[PBEsol+D3] Ga4AlN3P2 (C2), (100) surface, 7.7 Å film (remark: doubtful: the cells may differ in a second way, such as a distortion that only some of them made, so their differences needn't come from the stated change): electron affinity = 4.8 eV
[r2SCAN] Ca2SnTe3 (Immm, orthorhombic), (0 1 0) surface, 9.5 Å slab: electron affinity = 3.3 eV
[LDA] I6Mn2Pb (C2/m, monoclinic), sheet, 2L (remark: doubtful: the k-points may have missed a band edge, or a crossing of bands): electron affinity = 4.0 eV
[r2SCAN] CsNbTe4Tl2 (I-42m, tetragonal), (0 0 1) surface, 4.5 Å slab: electron affinity = 3.4 eV
[PBEsol] InSe3Y (R3c, rhombohedral), (11-20) surface, 14.1 Å slab: electron affinity = 4.9 eV
[PBEsol+SOC] La2O6VZn (R-3, rhombohedral), (11-20) surface, 5.6 Å slab: electron affinity = 2.9 eV
[HSEsol] Al3B5N5P3 (Cm, monoclinic), sheet, 2L (remark: doubtful: the cell may not be fully relaxed): electron affinity = 3.9 eV
[revTPSS] HgNa4P2 (R-3m, rhombohedral), (11-20) surface, 7.5 Å slab: electron affinity = 2.8 eV
[HISS] Pb4Se2SnTe3 (Imm2, orthorhombic), (0 1 0) surface, 6.3 Å slab: electron affinity = 3.1 eV
[r2SCAN] Cd2MgSe3 (Imm2, orthorhombic), (0 1 0) surface, 12.8 Å slab: electron affinity = 4.2 eV
[HSE06] manganese hexafluorotitanate (MnTiF6) (Fm-3m, cubic), (0 0 1) surface, 4.0 Å slab: electron affinity = 4.4 eV
[HSE06] AlN2Y (Pna2_1, orthorhombic), (0 1 0) surface, 14.0 Å slab: electron affinity = 1.4 eV
[r2SCAN] MgY2F8 (C2/m), (110) surface, 11.0 Å film: electron affinity = 0.9 eV
[TM] BaAgAsTe3 (P21/m), (110) surface, 3.9 Å film: electron affinity = 3.5 eV
[rVV10] BeGeN2, (110) film, slab thickness of about 7 Å, indexed in the ordered cell, Be atoms nearest the surface replaced with Cd: electron affinity = 4.0 eV
[HSE06] Ag2SnTe3 (Fdd2, orthorhombic), (0 1 0) surface, 13.5 Å slab: electron affinity = 4.6 eV
[MS0] F3HMgRb2 (Immm, orthorhombic), (1 0 0) surface, 8.1 Å slab: electron affinity = 0.5 eV
[r2SCAN] BaKSb (F-43m, cubic), (1 1 0) surface, 17.3 Å slab: electron affinity = 1.9 eV
[HISS] Bi2F8Fe (C2/m, monoclinic), (1 1 0) surface, 11.5 Å slab: electron affinity = 2.3 eV
[HSE06] CdInPSe (R3m, rhombohedral), (11-20) surface, 10.5 Å slab: electron affinity = 4.0 eV
[HISS+SOC] Pb4S4SeSn (Imm2, orthorhombic), (0 1 0) surface, 5.9 Å slab: electron affinity = 3.1 eV
[HISS] PbSn2S2Se (Cmc21), (110) surface, 11.3 Å film (remark: doubtful: the cell's symmetry or starting geometry may have kept it from a lower structure): electron affinity = 3.2 eV
[r2SCAN] CoC4N2H4Cl2, point defect Si_C in a sheet, 1 out of 8 (remark: doubtful: the run may have ended in a false, metastable or unconverged electronic or spin state): electron affinity = 4.2 eV
[r2SCAN] matlockite-type BaClF, (1 0 0) surface, 6.5 Å slab: electron affinity = 0.7 eV